Simulation summary

| Crystal | Space group | Theory | Result | experiment |
|---|---|---|---|---|
| SrCu2O3 | Cmmm | r2SCAN meta-GGA | density 5.51 g/cm³; energy above competing phases 8 meV/atom; cohesive energy 4.56 eV/atom | - |
| Ti5Sr5O13 | No. 2 | r2SCAN meta-GGA | density 4.89 g/cm³; energy above competing phases 57 meV/atom; cohesive energy 6.24 eV/atom; states at Fermi level 0.20 per eV per atom | - |
| Mn2CuO6 | No. 58 | r2SCAN+U | density 5.35 g/cm³; energy above competing phases 156 meV/atom; states at Fermi level 0.65 per eV per atom | - |
| OsNb2Ti8 | No. 12 | r2SCAN meta-GGA | density 6.79 g/cm³; energy above competing phases 30 meV/atom; cohesive energy 5.44 eV/atom; states at Fermi level 1.09 per eV per atom | - |
| α-rubidium azide | - | r2SCAN+rVV10 | density 2.94 g/cm³; energy above competing phases -45 meV/atom; cohesive energy 4.04 eV/atom | density 2.79 g/cm³ |
| Fe7Sc3B2 | No. 166 | r2SCAN meta-GGA | density 5.96 g/cm³; energy above competing phases 49 meV/atom; cohesive energy 5.02 eV/atom; states at Fermi level 0.37 per eV per atom | - |
| CoThI | P-3m1 | r2SCAN+rVV10 | density 8.44 g/cm³; energy above competing phases 12 meV/atom; cohesive energy 4.95 eV/atom; states at Fermi level 0.23 per eV per atom | - |
| potassium tetrahydrogallate | No. 62 | r2SCAN meta-GGA | density 2.11 g/cm³; energy above competing phases -51 meV/atom; cohesive energy 2.43 eV/atom | - |